First-principles data

compound	space group	system	functional	remark	result
CoPdAu2In	No. 156	Co_Au^0 (8-fold site), 30-atom supercell	vdW-DF-C09	-	density of states within about 0.4 eV of the Fermi level 1.146 states/eV per atom; spin polarisation near the Fermi level -7.96 %; net spin moment of the cell 1.684 μB; largest spin moment on one atom 1.856 μB
CaPt2O4	No. 131	-	r2SCAN	-	density of states within about 0.4 eV of the Fermi level 0.606 states/eV per atom
TiPt3CuAg	Pm	-	r2SCAN	-	density of states within about 0.4 eV of the Fermi level 0.409 states/eV per atom; energy of mixing from TiPt3Ag2 and TiPt3Cu2 in the Cmmm structure 21.11 meV/atom
Nb5CrCN5	No. 6	Ta_Nb (site 2 of 5), 1 of 10 replaced	rMS-RPBEl	not the ground state	density of states within about 0.4 eV of the Fermi level 0.380 states/eV per atom; spin polarisation near the Fermi level 5.66 %; net spin moment of the cell 5.958 μB; largest spin moment on one atom 2.929 μB
Pd3In7	No. 229	-	AM05	-	density of states within about 0.4 eV of the Fermi level 0.253 states/eV per atom
MnFeBr4	No. 166	-	r2SCAN+rVV10	doubtful: the run may have ended in a false, metastable or unconverged electronic or spin state	density of states within about 0.4 eV of the Fermi level 0.374 states/eV per atom
Ba2Ga7Sn	No. 21	Ge_Ga (site 3 of 5), 1 of 21 replaced	r2SCAN	-	density of states within about 0.4 eV of the Fermi level 0.260 states/eV per atom
PtTeSe4	C2/m	As substituting for Se (2-fold site), 1 in 24	rVV10	-	density of states within about 0.4 eV of the Fermi level 0.377 states/eV per atom
La4IrPdTe2	P2/m	-	r2SCAN+SOC	-	density of states within about 0.4 eV of the Fermi level 0.608 states/eV per atom
Ti4CoSn	No. 124	-	LDA	-	density of states within about 0.4 eV of the Fermi level 1.351 states/eV per atom
SnGe9	No. 119	-	GFN1-xTB (tight binding)	-	density of states within about 0.4 eV of the Fermi level 0.076 states/eV per atom
Sr2FeO3Br	No. 129	-	r2SCAN+D3(BJ)	-	density of states within about 0.4 eV of the Fermi level 0.110 states/eV per atom; largest spin moment on one atom 3.999 μB